Computed values

[r2SCAN] sulvanite-type Cu₃TaS₄: m*_DOS,h = 2.292 mₑ, VB1–VB2 splitting at the VBM = 0.00 eV
[r²SCAN+rVV10] tetragonal Li₂BaBr₄ (space group I4̄2m, No. 121): net spin moment = 0.00 μ_B/atom
[r2SCAN] K2ZnCH6 (space group Pnma): atomic volume = 13.0 Å^3/atom
[r2SCAN] HgAs2O6 (space group P-31m) (remark: without LO-TO splitting): highest phonon wavenumber at q = 0 (without LO–TO splitting) = 731 cm⁻¹
[PBEsol] CaIn7Sn (space group Fmm2): atomic volume = 25.7 Å^3/atom
[a calculation of effective masses (r²SCAN on HSE06+D3's structure, without spin-orbit coupling)] Y2Br2Cl (space group C2/m): lowest hole effective mass in any crystal direction = 2.99 mₑ, highest hole effective mass in any crystal direction = 37.65 mₑ, VB1–VB2 splitting at the VBM = 0.43 eV, minimum energy separation to the next conduction band for states near the CBM = 0.05 eV, smallest energy separation to the next band among states near the valence band maximum = 0.18 eV
[r2SCAN] trigonal MgCd₂P₂ (space group P3̄m1, No. 164): net spin moment = 0.00 μ_B/atom
[r2SCAN] LiAlB2 (space group R-3m): atomic volume = 10.9 Å^3/atom
[r2SCAN] K2CaMgH6 (space group Fm-3m): net spin moment = 0.00 μ_B/atom
[the Bethe-Salpeter equation (on r²SCAN's bands)] trigonal Mo₂PoO₈ (space group P3m1, No. 156): Bethe-Salpeter binding energy Eb of the first singlet exciton = 0.912 eV, energy of the first bright exciton relative to the lowest singlet exciton = 114 meV, total oscillator strength of the lowest bright exciton = 4.97 per nm³, lowest bright exciton oscillator strength for optimally polarised light = 7.4 per nm³, exciton singlet–triplet splitting = 467.4 meV
[r2SCAN] orthorhombic ordered Ga₀.₅Al₀.₅Cl₂ (space group Pnna, No. 52): Eg^dir (r2SCAN starting bands) = 4.87 eV
[rev-vdW-DF2] tetragonal PbICl (space group P4/nmm, No. 129): net spin moment = 0.00 μ_B/atom